Computed values

## monoclinic hafnium dioxide, Y substituting for Hf complexed with F substituting for O, charge +1, spin 1/2, on the O site with 3 Hf at a mean 2.08 Å, about C1 symmetry, nucleus: Hf with 7 O at 2.04 to 2.25 Å, 3.49 Å from the atom with the most spin
HSE results
remark: the isotropic part lacks core polarization
¹⁷⁷Hf principal hyperfine coupling constant (smallest in magnitude): -4.03 MHz
intermediate-magnitude principal value of the ¹⁷⁷Hf hyperfine tensor: -4.14 MHz
largest-magnitude principal value of the ¹⁷⁷Hf hyperfine tensor: -4.29 MHz